1. Ca(OH)F [P21/m]: r²SCAN total magnetic moment per atom 0.00 μB per atom
2. HfCdF6 [R-3, rhombohedral]: r2SCAN, of the electrons alone, at long wavelengths refractive index 1.449, optical birefringence 0.008
3. TaRh2B2 [Cc]: r²SCAN total magnetic moment per atom 0.00 μB per atom
4. Ir2BaP2 [I4/mmm, tetragonal]: r²SCAN frequency of the highest optical mode at q = 0 neglecting LO–TO splitting 434 cm⁻¹, lowest optical phonon frequency 74 cm⁻¹, rms vibrational wavenumber 226 cm⁻¹